First-principles data

Calculations on Hf$_{3}$Zn$_{2}$In (space group #123) (uniaxial [001] strain of -0.5%) with r2SCAN yield an a-axis length of 3.045 Å, a lattice constant c of 12.22 Å, a D$_{calc}$ of 11.44 g cm⁻³, a mean nearest-neighbor separation of 2.889 Å, a minimum first-shell coordination distance d$_{min}$ of In of 3.045 Å and a maximum distance from In to its first-shell neighbors of 3.169 Å.
Calculations on Ca2Pd3Ga (space group R-3m) with SCAN+rVV10 yield a calculated bandgap of 0.0 eV.
Calculations on YMoGe (space group P4/nmm) (on the lattice of YTaGe) with HISS yield a net spin moment of 0.2 Bohr magnetons per atom.
With r2SCAN, we obtain for KSrMg$_{4}$ (space group #216) a D$_{calc}$ of 1.914 g cm⁻³, a mean nearest-neighbor separation of 3.431 Å, an a-axis length of 9.193 Å and a mean bond length between the K site and its 16 nearest neighbours of 3.855 Å.
Calculations on Ca2RuN2 (space group I4/mmm) with r2SCAN yield a D$_{calc}$ of 4.338 g cm⁻³, a mean nearest-neighbor separation of 2.092 Å, an a-axis length of 3.617 Å, a lattice constant c of 12.24 Å and a mean bond length between the Ca site and its 5 nearest neighbours of 2.543 Å.
Calculations on ZrTaO$_{4}$F (space group #17) with SevenNet-l3i5 (machine-learned potential) yield a θ$_{D}$ from the mean sound velocity of 432.2 K.
Calculations on ScSbSe$_{3}$ (space group #11) with PBEsol yield a hole effective mass m$_{h}$* harmonically averaged over directions of 0.427 m_0, a Voigt–Reuss–Hill shear modulus of 14.32 GPa, a Young's modulus (Voigt–Reuss–Hill average) of 36.55 GPa, a highest Γ-point phonon frequency of the simulation cell of 273.5 cm⁻¹, a Poisson's ratio ν$_{H}$ in the Hill approximation of 0.276 and a polycrystalline longitudinal sound velocity of 3.026 km s⁻¹.
Calculations on ZrTiC (space group #59) with PBEsol yield a calculated bandgap of 0.0 eV.
Calculations on Sr$_{4}$BaO$_{5}$ (space group #139) with PBEsol yield a lowest zone-center optical phonon frequency (negative if imaginary) of 63.35 cm⁻¹, an orientationally averaged electronic relative permittivity ε$_{r}$,∞ of 3.960, an orientationally averaged refractive index in the long-wavelength limit of 1.990 and an optical birefringence (extraordinary minus ordinary) of -0.004.
With RPA@r2SCAN, we obtain for NbWTiC3 (space group P3m1) a formation enthalpy of 0.1 eV per atom.
With PET-OMat-S (machine-learned potential), we obtain for Mg4N2ClI (space group R-3m) a Voigt–Reuss–Hill shear modulus of 43.25 GPa, a Young's modulus (Voigt–Reuss–Hill average) of 108.8 GPa, a c$_{11}$ of 183.3 GPa, a c$_{12}$ of 39.77 GPa, a c$_{13}$ of 27.54 GPa and a c$_{33}$ of 130.3 GPa.
With HSE06, we obtain for CdSc2S4 (space group P-42m) a c$_{13}$ of 25.55 GPa, a c$_{33}$ of 37.57 GPa, a c$_{44}$ of 16.29 GPa, a Poisson's ratio ν$_{H}$ in the Hill approximation of 0.330, a polycrystalline longitudinal sound velocity of 4.033 km s⁻¹ and a transverse elastic wave velocity in the polycrystal of 2.030 km s⁻¹.